First-principles data

the reaction Ru(chd)(CO)3* → Ru(chd)(CO)2* + CO* on Al-terminated RuAl(100) precovered with 4.3 C2H5 per nm², 1.61 nm² cell, chd: 1,3-cyclohexadiene by rev-vdW-DF2 (remark: this method missed its lab check on clean surfaces' barriers; the saddle has no imaginary mode on a rigid slab; DFT didn't follow the whole path) -> activation barrier from the adsorbed reactant 1.25 eV, energy of the transition state relative to the gas-phase reactant 0.59 eV, energy of the transition state less that on the clean surface, both relative to the gas 1.51 eV
reaction Ru(C2H5)Cp(CO)2* → RuCp(CO)2* + C2H5* on Ru(10-15) precovered with 11.8 H per nm², in-plane cell area 1.69 nm² by RPBE//rev-vdW-DF2 (remark: the reactant is unbound in this method, so this means little) -> activation barrier from the adsorbed reactant 0.50 eV
AlH(CH₃O)* → Al(CH₃O)* + H* on D0₂₃-ZrAl₃(110), Al-terminated by r2SCAN+rVV10//rev-vdW-DF2 (remark: the same calculation in rev-vdW-DF2 missed its lab check) -> activation barrier from the adsorbed reactant 0.69 eV
reaction Ir(CH2CH)(C2H4)(acac)* → Ir(CH2CH)(acac)* + C2H4* on Ir(100), acac: acetylacetonate by optB88-vdW//rev-vdW-DF2 (remark: the same calculation in rev-vdW-DF2 missed its lab check; DFT didn't follow the whole path) -> activation barrier from the adsorbed reactant 0.53 eV
the reaction Si2Cl6* → SiCl2SiCl3* + Cl* on Ni/Si-terminated NiSi(111) precovered with 5.2 Cl per nm², 1.16 nm² cell by rev-vdW-DF2 (remark: this method missed its lab check on clean surfaces' barriers; the barrier may be too high, as the path starts above the reactants' lowest state; the layer rearranges into a higher form than its reference, and a lower one may exist; the search may have missed a lower arrangement of the layer) -> activation barrier from the adsorbed reactant 1.54 eV, energy of the transition state relative to the gas-phase reactant 1.07 eV, energy of the transition state less that on the clean surface, both relative to the gas 1.20 eV
the reaction SiH2I2* → SiH2I* + I* on Si-terminated Mo3Si(110) precovered with 7.4 Br per nm², 1.35 nm² cell by optB88-vdW//rev-vdW-DF2 (remark: the same calculation in rev-vdW-DF2 missed its lab check on clean surfaces' barriers; the layer rearranges into a higher form than its reference, and a lower one may exist) -> activation barrier from the adsorbed reactant 1.79 eV, reverse activation barrier from the separately adsorbed products 0.53 eV
dissociation of adsorbed Co(acac) into Co* and acac* on Co/Si-terminated CoSi₂(110), acac: acetylacetonate by optB88-vdW//rev-vdW-DF2 (remark: the same calculation in rev-vdW-DF2 missed its lab check; the barrier may be too low, as DFT didn't follow the whole path) -> activation barrier from the adsorbed reactant 0.59 eV
adsorbed CF₃CCHC(CF₂)O → adsorbed CF₂CCHC(CF₂)O + adsorbed F on θ-CuAl₂(101) with Al/Cu termination by r2SCAN+rVV10//rev-vdW-DF2 (remark: the same calculation in rev-vdW-DF2 missed its lab check) -> activation barrier from the adsorbed reactant 0.20 eV
reaction SiH3Cl* → SiH3* + Cl* on Si-terminated tetragonal MoSi2(112) precovered with 3.6 (Cp) per nm², in-plane cell area 1.65 nm² by r2SCAN+rVV10//rev-vdW-DF2 (remark: the same calculation in rev-vdW-DF2 missed its lab check on clean surfaces' barriers; the barrier may be too high, as the path starts above the reactants' lowest state; the layer rearranges into a higher form than its reference, and a lower one may exist; the search may have missed a lower arrangement of the layer) -> activation barrier from the adsorbed reactant 1.31 eV, energy of the transition state relative to the gas-phase reactant 0.99 eV
CH₂CH(ads) → C₂H₂(ads) + H(ads) on C54-TiSi₂(131) (Si/Ti termination, a < b < c) by optB88-vdW//rev-vdW-DF2 (remark: the same calculation in rev-vdW-DF2 missed its lab check) -> activation barrier from the adsorbed reactant 0.73 eV
Mo(CH₂CHCH₂)₃(CH₂CHCH)* dissociation into Mo(CH₂CHCH₂)₃* and CH₂CHCH* on O-precovered Mo(110) (9.1 O/nm²), in-plane cell area 1.75 nm² by rev-vdW-DF2 (remark: this method missed its lab check on clean surfaces' barriers) -> activation barrier from the adsorbed reactant 0.52 eV, reverse activation barrier from the separately adsorbed products 1.35 eV
the reaction Ni(iPr-amd)2* → Ni(CH3CH(CH3)NC(CH3)NC(CH3)CH3)(iPr-amd)* + H* on Al/Ni-terminated NiAl(110) precovered with 3.0 C2H5 per nm², 1.64 nm² cell, iPr-amd: N,N'-diisopropylacetamidinate by RPBE//rev-vdW-DF2 (remark: the reactant is unbound in this method, so this means little) -> activation barrier from the adsorbed reactant 0.08 eV
reaction HfHCpCl* → HfH(Cp)* + Cl* on Hf/N-terminated HfN(100) by optB88-vdW//rev-vdW-DF2 (remark: the same calculation in rev-vdW-DF2 missed its lab check) -> activation barrier from the adsorbed reactant 0.85 eV
RhCl(CO)₂* dissociation into RhCl(CO)* and CO* on O-precovered Rh(211) (7.5 O/nm²), in-plane cell area 1.07 nm² by rev-vdW-DF2 (remark: this method missed its lab check on clean surfaces' barriers; the layer rearranges into a higher form than its reference, and a lower one may exist; the barrier may be too high, as the path starts above the reactants' lowest state) -> activation barrier from the adsorbed reactant 0.51 eV
reaction Al(Me-amd)I* → AlI* + Me-amd* on Al/Cu-terminated η2-CuAl(001) (axes b < c < a), Me-amd: N,N'-dimethylacetamidinate by rev-vdW-DF2 (remark: this method missed its lab check; the saddle has no imaginary mode on a rigid slab) -> activation barrier from the adsorbed reactant 0.96 eV
*PF₂ → *PF + *F over Pt(111) by rev-vdW-DF2 (remark: this method missed its lab check) -> activation barrier from the adsorbed reactant 1.12 eV